Simulation summary

compound & space group & theory & result \\
\hline
PtAgNi$_2$Al$_4$ & Amm2 & r2SCAN & ρ 8.134 g/cm^3; mean distance to the closest neighbouring atom 2.556 Å; unit cell dimension a 2.880 Å; b lattice parameter 6.307 Å; lattice parameter c 11.88 Å; ⟨d⟩ from the Ag site to its 8 NNs 2.739 Å \\
Na$_2$LiGaF$_6$ & Fm$\bar{3}$m & PBEsol & ρ 3.454 g/cm^3; mean distance to the closest neighbouring atom 2.059 Å; unit cell dimension a 7.692 Å; ⟨d⟩ from the Na site to its 12 NNs 2.720 Å \\
Ag$_3$AuIn$_8$ & I4/m & r2SCAN & ρ 8.870 g/cm^3; mean distance to the closest neighbouring atom 2.911 Å; unit cell dimension a 9.633 Å; lattice parameter c 11.61 Å \\
KTiTe$_2$ & R3m & r2SCAN & ρ 4.666 g/cm^3; mean distance to the closest neighbouring atom 3.011 Å; unit cell dimension a 4.136 Å; lattice parameter c 24.66 Å; ⟨d⟩ from the Ti site to its 6 NNs 2.862 Å \\